Computed values

PET-OMat-S (machine-learned potential) predicts that In4Te (space group P-421c) has an enthalpy of formation of -0.1 eV atom⁻¹.
GGA-PBEsol gives a nanosheet of SnTiS2Se2 an enthalpy of formation of -0.7 eV atom⁻¹.
DFT-LDA predicts that MoTiSSe3 (space group P3m1) (remark: doubtful: it includes the strain energy of another functional's geometry) has an enthalpy of formation of -1.0 eV atom⁻¹.
revPBE predicts that Co2CTe (space group Pmn2_1) (remark: doubtful: it includes the strain energy of another functional's geometry) has an enthalpy of formation of 0.3 eV atom⁻¹.
AM05 gives infinite-layer CuCaO2 an enthalpy of formation of -1.9 eV atom⁻¹.
SevenNet-l3i5 (machine-learned potential) gives Al4P3As (space group P-4m2) an enthalpy of formation of -0.6 eV atom⁻¹.
GGA-PBE predicts that Pb2Mo (space group I4/mmm) has an enthalpy of formation of 0.6 eV atom⁻¹.
PBE+D3(BJ) predicts that PtHfSe4 (space group P2/m) has an enthalpy of formation of -0.8 eV atom⁻¹.
r2SCAN+D3(BJ) predicts that In2SbAs (space group F-43m) (remark: doubtful: it includes the strain energy of another functional's geometry) has an enthalpy of formation of -0.3 eV atom⁻¹.
r²SCAN predicts that IrTiSr2O6 (space group P4/mmm) has an enthalpy of formation of -2.7 eV atom⁻¹.
r²SCAN predicts that GaIn2NAs2 (space group P3m1) (remark: doubtful: it includes the strain energy of another functional's geometry) has an enthalpy of formation of -0.2 eV atom⁻¹.
GGA-PBE gives PtPdSi (space group P-43m) an enthalpy of formation of -0.7 eV atom⁻¹.
DFT-LDA predicts that BAl3N2P2 (space group Pm) (remark: doubtful: it includes the strain energy of another functional's geometry) has an enthalpy of formation of -0.8 eV atom⁻¹.
MACE-MPA-0 (machine-learned potential) gives Co3Mn (space group Pm-3m) (remark: not the ground state) an enthalpy of formation of 0.0 eV atom⁻¹.
GGA-PBE gives Ga2PAs (space group Ima2) an enthalpy of formation of -0.4 eV atom⁻¹.
GGA-PBE gives La5Ge3 (space group P6_3/mcm) (remark: doubtful: it includes the strain energy of another functional's geometry) an enthalpy of formation of -0.7 eV atom⁻¹.
SevenNet-l3i5 (machine-learned potential) predicts that Zn2CdO3 (space group P3m1) has an enthalpy of formation of -1.2 eV atom⁻¹.
GGA-PBE gives GaInN2 (space group P-6m2) an enthalpy of formation of 0.0 eV atom⁻¹.
GGA-PBE predicts that Al2GaAs3 (space group Cm) (Cm order with 44% unlike pairs) has an enthalpy of formation of -0.5 eV atom⁻¹.
PET-OMat-S (machine-learned potential) gives ZrHf3N4 (space group Cmmm) an enthalpy of formation of -1.8 eV atom⁻¹.
MACE-MPA-0 (machine-learned potential) predicts that VTa2C2Si (space group I4mm) has an enthalpy of formation of -0.3 eV atom⁻¹.
GGA-PBE gives NbW3GeSi7 (space group Imm2) (remark: doubtful: it includes the strain energy of another functional's geometry) an enthalpy of formation of -0.3 eV atom⁻¹.
GGA-PBE gives SrMgSeTe (space group R3m) an enthalpy of formation of -1.4 eV atom⁻¹.
PBE+D3+SOC gives HgCdS2 (space group R3m) an enthalpy of formation of -0.6 eV atom⁻¹.
PET-OMat-S (machine-learned potential) predicts that Pd3Pt2Ge2Si3 (space group P3m1) has an enthalpy of formation of -0.2 eV atom⁻¹.
PET-OMat-S (machine-learned potential) predicts that HgCl (space group Pm-3m) (remark: doubtful: it includes the strain energy of another functional's geometry) has an enthalpy of formation of -0.2 eV atom⁻¹. Experimentally, Hg2Cl2 (calomel, I4/mmm) has a formation enthalpy of -264.9 kJ/mol (298.15 K).
MACE-MPA-0 (machine-learned potential) gives lutetium orthotantalate (space group P1) an enthalpy of formation of -3.4 eV atom⁻¹.
r²SCAN predicts that InScY6N8 (space group C2/m) (remark: doubtful: it includes the strain energy of another functional's geometry) has an enthalpy of formation of -1.8 eV atom⁻¹.
MS2 gives a sheet of GeSSe an enthalpy of formation of -0.2 eV atom⁻¹.
r²SCAN gives LaY2AlO6 (space group Pmn21) an enthalpy of formation of -3.5 eV atom⁻¹.
r²SCAN predicts that SiO2 (space group P6422) has an enthalpy of formation of -3.0 eV atom⁻¹. When SiO2 (α-quartz, P3121) is measured, the formation enthalpy is -217 kcal/mol (298 K).
GGA-PBEsol predicts that Al5In3N8 (space group Cm) has an enthalpy of formation of -0.9 eV atom⁻¹.